- BaCoF4 in Cmc21: HSE06+D3 computed band gap 5.13 eV